DFT results

When MeNH2 adsorbed on bare NiAl(110) (coverage 1.08 per nm², intact) is calculated with r2SCAN+rVV10, the E_def(surface) is 0.09 eV, the adsorbate preparation energy is 0.02 eV, the interaction energy (E_int) of the distorted fragments, adsorbate and surface is -1.29 eV and the Ec^nl contribution to E_ads is -0.21 eV.

We ran r2SCAN+rVV10 on H2S adsorbed on H-terminated 4H-SiC(0001), with one H on each top Si atom (intact molecule, surface coverage 1.02 nm^-2) and found that its E_def(surface) is 0.00 eV, its adsorbate preparation energy is 0.00 eV, its interaction energy (E_int) of the distorted fragments, adsorbate and surface is -0.11 eV, its Ec^nl contribution to E_ads is -0.09 eV, its adsorption-induced change in zero-point energy is 0.02 eV and its highest adsorbate harmonic frequency is 2705 cm-1.

We ran r2SCAN+rVV10 on AsH3 on Si(100)-(2×1) with each dimer atom capped by a single Cl (intact molecule, surface coverage 0.85 nm^-2) and found that its E_def(surface) is 0.00 eV, its adsorbate preparation energy is 0.00 eV, its interaction energy (E_int) of the distorted fragments, adsorbate and surface is -0.15 eV, its Ec^nl contribution to E_ads is -0.10 eV, its adsorption-induced change in zero-point energy is 0.02 eV and its highest adsorbate harmonic frequency is 2212 cm-1.

When WCl6 on hydroxylated monoclinic HfO2(-111) with 2.3 terminal and 2.3 bridging OH per nm² (intact molecule, surface coverage 0.76 nm^-2) is calculated with r2SCAN+rVV10 (remark: at best metastable, as a reacted form is lower in r2SCAN+rVV10; a bond of the surface opens), the E_def(surface) is 2.94 eV, the adsorbate preparation energy is 3.46 eV, the interaction energy (E_int) of the distorted fragments, adsorbate and surface is -7.89 eV and the Ec^nl contribution to E_ads is -0.77 eV.